Hf2Pt2InBi [I-42d] by r2SCAN → distance to the next valence band 0.00 eV
monoclinic C₈H₁₃Br₂NO₄ [P2₁, no. 4] by r2SCAN+rVV10 → distance to the next valence band 0.00 eV
cubic Sr₆Si₂NCl [Fm-3m, no. 225] by r2SCAN+rVV10 → distance to the next valence band 0.00 eV
monoclinic K₃Y₂SbTe₆ [C2/m, no. 12] by r2SCAN+rVV10 → distance to the next valence band 0.14 eV